With PBE, we obtain for monoclinic Cd6Hg2MgZnTe10 [Pm] an E_mix (ref. Cd3HgZnTe5 and Cd3HgMgTe5, both R3m) of -0.137 meV atom⁻¹.